Simulation summary

r²SCAN run on AgTiO(PO4) (Pna21, orthorhombic) finished: energy spacing of the two uppermost valence bands = 0.00 eV
r²SCAN run on Zr3Mn (P4/mmm, tetragonal) finished: free-carrier plasma energy without interband screening = 3.68 eV, smallest principal Drude plasma energy ħω_p = 2.63 eV, energy of the lowest-lying plasmon = 16.27 eV, Q_LSP (−ε′/ε″) at 633 nm = 0.38, total solar absorptance of an opaque surface = 37 %, light transmittance τv of a 10 nm layer = 26 %
r2SCAN+rVV10 run on C10H16N2O4 (P21/c) finished: DOS effective mass md* of the conduction band = 3.2 m0, 300 K effective density of conduction-band states NC = 1.4e+20 cm⁻³, energy separation between the two lowest conduction bands = 0.00 eV, effective mass of holes = 33 m0, effective hole mass for density of states calculations = 20 m0, effective DOS Nv (T = 300 K) = 2.2e+21 cm⁻³
r²SCAN run on LaNi6Si4 (P-6m2, hexagonal) finished: perceptual lightness L* = 75, CIELAB a* = 1, b* value = 8, C* = 8
r2SCAN+rVV10 run on K4ScPa3Te8 (R-3m, rhombohedral) finished: VBM-referenced center of mass of the occupied Pa 5f partial DOS = -0.76 eV, electron occupation of the 5s subshell per tellurium atom = 1.7, VBM-referenced center of mass of the occupied Te 5s partial DOS = -11.59 eV, electron occupation of the 5p subshell per tellurium atom = 4.6, VBM-referenced center of mass of the occupied Te 5p partial DOS = -3.23 eV
r²SCAN run on NbCuGa (Amm2, orthorhombic) finished: real part of the relative permittivity at 633 nm = -2.4, Im(ε) at 633 nm = 22
r2SCAN+U run on Ba2V5O9 (P4/mmm, tetragonal) finished: electron occupation of the 5p subshell per barium atom = 5.9, Ba 5p-band center vs. EF (occupied states) = -11.94 eV, electron occupation of the 3d subshell per vanadium atom = 3.2, V 3d-band center vs. EF (occupied states) = -3.08 eV, electron occupation of the 2p subshell per oxygen atom = 5.0, O 2p-band center vs. EF (occupied states) = -4.43 eV
r2SCAN shifted to the HSE06 gap with spin–orbit coupling run on Na2LiTlBr4 (Cmcm, orthorhombic) finished: refractive index na at 589 nm = 1.92, RI at 589 nm (along b) = 1.92, refractive index along the c axis at 589 nm = 1.89
r²SCAN run on rosiaite-type PbSb2O6 finished: compression modulus = 106 GPa
r²SCAN run on BaNiZnGa2 (P4/mmm, tetragonal) finished: interband contribution to ε2 at 3 eV = 14, interband contribution to ε2 at 5 eV = 5.7
r2SCAN+rVV10 run on CaLa3S4 (Pm-3m, cubic) finished: ratio of absorption cross-section to particle volume for a small sphere suspended in water at wavelengths of 400 to 700 nm = 30 μm²/μm³, ratio of absorption cross-section to particle volume for a small sphere suspended in water at wavelengths of 700 to 1350 nm = 27 μm²/μm³
r²SCAN run on ScIr2Al (Fm-3m, cubic) (remark: metallic, and in good metals electrons carry most of the heat) finished: bulk-to-shear modulus ratio = 1.78, longitudinal elastic wave velocity (vl) = 5.41 km/s, shear-wave speed cs = 3.07 km/s, average elastic wave velocity vm = 3.41 km/s, Debye temperature = 413 K, minimum phonon thermal conductivity = 1.1 W m-1 K-1